Computed values

ScTiGe4 in Amm2, (015) face; r²SCAN+rVV10; E_surf: 1.4 J/m^2
antiperovskite Y3SnC, (110) face; r2SCAN meta-GGA; E_surf: 1.3 J/m^2
NiPdTe in Pnma, (100) face, non-spin-polarized; r2SCAN meta-GGA; E_surf: 0.8 J/m^2
Nb7Ga24Sb in P4/mmm, (111) surface; r2SCAN meta-GGA; E_surf: 0.8 J/m^2